Simulation summary

formula	symmetry	case	method	calculated bandgap [eV]
Cr2GaN	R3m, #160	spin-paired calculation	vdW-DF-C09	0.00
HfScIr2	Fm-3m, #225	-	HSE06	0.00
LaNi4Ag	F-43m, #216	-	HSE06	0.00
PbCoF4	C2/m, #12	-	HSE06	4.52
MnIrP	P-62m, #189	-	HSE06	0.00
Ti5Pt4Au	P4/mmm	-	PBEsol+DMFT	0.00
C2H7N3S2	P-1, #2	pressure: 2 GPa	SOGGA	1.37
Ba5TaSb3O15	P3m1, #156	-	TPSSh	2.13
WRu2Ni3Al4	P4mm	-	AM05	0.00
OsCl4	Cmmm	-	evGW@r2SCAN	2.98
Y6ScInN8	P2/m	-	HSE06	1.47
Ba2Al2O5	P4/mmm, #123	-	PBEsol	1.14